Computed values

DFT (PBE) run on PdTe2 (space group P-3m1, no. 164) finished: D_calc = 7.91 g/cm³, E_compound − E_competing phases = -63 meV per atom, cohesive energy = 3.18 eV/atom, electronic density of states at the Fermi level N(EF) = 0.50 per eV per atom [measured: density 8.33 g/cm³ (Cd(OH)2 (C6) type, single crystal, pycnometry)]
DFT (r2SCAN) run on NaMnF3 (space group Pnma) finished: D_calc = 3.58 g/cm³, E_compound − E_competing phases = -10 meV per atom, cohesive energy = 4.32 eV/atom [measured: density 3.492 g/cm³ (X-ray density)]
DFT (r2SCAN) run on Si2As2Te (space group Imm2) finished: D_calc = 4.41 g/cm³, E_compound − E_competing phases = 72 meV per atom, cohesive energy = 3.51 eV/atom
r2SCAN+U run on RbFeO2 (space group P6322, no. 182) finished: D_calc = 4.17 g/cm³, E_compound − E_competing phases = 82 meV per atom
r2SCAN+rVV10 run on Cs2AsBrCl4 (space group Cm) finished: D_calc = 3.40 g/cm³, E_compound − E_competing phases = 40 meV per atom, cohesive energy = 3.01 eV/atom
r2SCAN+rVV10 run on Fr2PdBr4 (space group I4/mmm, no. 139) finished: D_calc = 4.82 g/cm³, E_compound − E_competing phases = 27 meV per atom
DFT (r2SCAN) run on α-HC(NH2)2SnI3 (space group Amm2) finished: D_calc = 3.51 g/cm³, E_compound − E_competing phases = 58 meV per atom, cohesive energy = 3.35 eV/atom
DFT-LDA run on RbBiS2 (space group R-3m, no. 166) finished: D_calc = 5.51 g/cm³
DFT (r2SCAN) run on SrNbS2 (space group C2/c, no. 15) finished: D_calc = 4.75 g/cm³, cohesive energy = 5.08 eV/atom
DFT (PBEsol) run on CoIr2Zn (space group P-6m2, no. 187) finished: D_calc = 16.08 g/cm³, electronic density of states at the Fermi level N(EF) = 0.58 per eV per atom
DFT (r2SCAN) run on BiU2N2 (space group I4/mmm, no. 139) finished: D_calc = 12.12 g/cm³, E_compound − E_competing phases = -126 meV per atom, cohesive energy = 5.97 eV/atom, electronic density of states at the Fermi level N(EF) = 0.58 per eV per atom
r2SCAN+U run on Ba2CuUO6 (space group I4/mmm, no. 139) finished: D_calc = 7.51 g/cm³, E_compound − E_competing phases = 23 meV per atom
DFT (r2SCAN) run on Pd2MnGa (space group I4/mmm, no. 139) finished: D_calc = 9.64 g/cm³, E_compound − E_competing phases = 12 meV per atom, cohesive energy = 4.16 eV/atom, electronic density of states at the Fermi level N(EF) = 0.41 per eV per atom
DFT (r2SCAN) run on Zr5CuIn3 (space group P63/mcm, no. 193) finished: D_calc = 7.44 g/cm³, E_compound − E_competing phases = 39 meV per atom, cohesive energy = 4.72 eV/atom, electronic density of states at the Fermi level N(EF) = 0.97 per eV per atom
optB86b-vdW run on ilmenite KSbO3 finished: D_calc = 4.45 g/cm³
DFT (PBE) run on Na2Sr3Si5 (space group Cmcm, no. 63) finished: D_calc = 2.81 g/cm³, E_compound − E_competing phases = 41 meV per atom, cohesive energy = 3.25 eV/atom, electronic density of states at the Fermi level N(EF) = 0.23 per eV per atom
r2SCAN+rVV10 run on CsCuZrS3 (space group Cmcm, no. 63) finished: D_calc = 4.51 g/cm³, E_compound − E_competing phases = -114 meV per atom, cohesive energy = 4.88 eV/atom
r2SCAN+rVV10 run on TlAuTe (space group P213, no. 198) finished: D_calc = 9.80 g/cm³, E_compound − E_competing phases = 59 meV per atom, cohesive energy = 3.04 eV/atom
r2SCAN+rVV10 run on TlGa4As2P3 (space group C2, no. 5) finished: D_calc = 5.43 g/cm³, E_compound − E_competing phases = 54 meV per atom, cohesive energy = 3.47 eV/atom
r2SCAN+rVV10 run on Ir5Se6Br3 (space group P1) finished: D_calc = 9.21 g/cm³, E_compound − E_competing phases = 148 meV per atom, cohesive energy = 4.42 eV/atom
DFT (PBE) run on VMo2N2 (space group I4/mmm, no. 139) finished: D_calc = 8.38 g/cm³, E_compound − E_competing phases = 216 meV per atom, cohesive energy = 6.13 eV/atom, electronic density of states at the Fermi level N(EF) = 0.49 per eV per atom
DFT (PBE) run on Mg2(OH)3Br (space group P21/m, no. 11) finished: D_calc = 2.61 g/cm³, E_compound − E_competing phases = -44 meV per atom, cohesive energy = 4.02 eV/atom
DFT (r2SCAN) run on LuPb2 (space group Cmcm, no. 63), no spin finished: D_calc = 11.89 g/cm³, cohesive energy = 3.67 eV/atom, electronic density of states at the Fermi level N(EF) = 0.48 per eV per atom
DFT (r2SCAN) run on YAl (space group Pm-3m, no. 221) finished: D_calc = 4.12 g/cm³, E_compound − E_competing phases = 41 meV per atom, cohesive energy = 4.29 eV/atom, electronic density of states at the Fermi level N(EF) = 0.32 per eV per atom [measured: YAl (Cmcm): density 3.921 g/cm³ (X-ray density)]